{"compound": "Ca₃Au₄Bi", "space_group": "R-3m", "method": "r2SCAN", "density of states at the Fermi level with spin-orbit coupling [per eV per atom]": 0.40}